First-principles data

LDA predicts that KNaIn2I4 (space group P2/m, No. 10) has a volume of 37 Å³ per atom.